DFT results

Formula  System  Functional  Remark  Result
a-HfO2 with a surface OH coverage of 6.7 per nm²  reaction O-[C3H9Si]* + InMe3 → O-InMe2* + [C3H9Si]Me (InMe3 = trimethylindium) at a full inhibitor layer of (dimethylamino)trimethylsilane (bound by SiMe3(NMe2) + H* → SiC3H9* + C2H7N; 2.5 per nm²), less one molecule per cell,, 1.19 nm² cell  ωB97M-V//r2SCAN+rVV10  not checked against measurements; one patch of a glass that a learned potential made  transition-state level, with the zero of energy at the separated reactants 1.22 eV; activation energy from the adsorbed state 2.54 eV; reaction energy from the separated reactants to the adsorbed products -0.22 eV; reaction energy from the separated reactants to the separated products 0.30 eV
bare TiN(100) surface  reaction Mo(cht)(CO)3 → C10H7MoO3* + H* (by C-H scission, on the surface's metal atoms; Mo(cht)(CO)3 = tricarbonyl(cycloheptatriene)molybdenum) at a full inhibitor layer of 3-hexyne (bound by hexyne → C6H9* + ½ H2; 2.8 per nm²), 1.78 nm² cell  optB88-vdW//r2SCAN+rVV10  not checked against measurements  transition-state level, with the zero of energy at the separated reactants 1.73 eV; activation energy from the adsorbed state 2.52 eV; transition-state destabilization by the inhibitor (positive if raised), inhibited minus uninhibited surface at their respective best sites 2.18 eV